Calculated properties

At the r2SCAN+rVV10 level, a V(Tl)⁰ center in Tl₂Fe₃S₄ [C2/m, No. 12] (36-atom cell) shows a DOS within ~0.4 eV of EF of 0.432 states/eV per atom, an electron spin polarization in an energy window around EF of -17.80 %, a net spin magnetization integrated over the cell of 46.33 μ_B and a maximum spin magnetic moment on a single atom of 3.407 μ_B.

According to GGA-PBEsol, a V(Zn)⁰ center (4-fold site) in Ca₂Zn₆Si₃ [P31m, No. 157] (33-atom cell) has a DOS within ~0.4 eV of EF of 0.286 states/eV per atom.

At the r²SCAN level, Ti3RhCo4Ir4 [P2/m] (remark: doubtful: two programs disagree under PBEsol) shows a DOS within ~0.4 eV of EF of 0.706 states/eV per atom, an electron spin polarization in an energy window around EF of -34.08 % and a maximum spin magnetic moment on a single atom of 1.842 μ_B.

According to r²SCAN, a Pd(Cu) center in MgYCu₂ [Fm3̄m, No. 225] (6.25% Pd) has a DOS within ~0.4 eV of EF of 0.613 states/eV per atom.

At the GGA-PBEsol level, an Au(Pt) center in CoPt₃ [Pm3̄m, No. 221] (1 in 24) shows a DOS within ~0.4 eV of EF of 1.319 states/eV per atom, an electron spin polarization in an energy window around EF of -45.40 % and a maximum spin magnetic moment on a single atom of 1.918 μ_B.

At the optB88-vdW level, Ti2GeN [R-3m] shows a DOS within ~0.4 eV of EF of 0.679 states/eV per atom.

At the MGGAC level, a neutral Al vacancy in Sc2Ga8Al [P4/mmm] (44-atom cell) shows a DOS within ~0.4 eV of EF of 0.320 states/eV per atom.

According to r²SCAN, a Co(Cr) center (12-fold site) in LaCrOSe₂ [C2/m, No. 12] (1 in 6) has a DOS within ~0.4 eV of EF of 0.092 states/eV per atom, an electron spin polarization in an energy window around EF of 50.18 %, a net spin magnetization integrated over the cell of 15.46 μ_B and a maximum spin magnetic moment on a single atom of 3.093 μ_B.

At the GGA-PBEsol level, a V(Sn)⁰ center in Sc₄Sn₃ [I4̄3d, No. 220] (28-atom cell) shows a DOS within ~0.4 eV of EF of 0.889 states/eV per atom.

At the r²SCAN level, a Ni(Ag) center (site 1 of 3) in PdAu₂Ag₅ [Pbam, No. 55] (10% Ni) shows a DOS within ~0.4 eV of EF of 0.418 states/eV per atom.

At the SG4 level, a Csᵢ⁰ center in Cs₂Cd₂AsBi [P4mm, No. 99] (24-atom cell) shows a DOS within ~0.4 eV of EF of 0.178 states/eV per atom.

At the AM05 level, Hf substituting for La (next to 4 Ag, 6 La and 4 Mg) in Mg2La3Ag [C2/m] (1 in 12) shows a DOS within ~0.4 eV of EF of 1.089 states/eV per atom.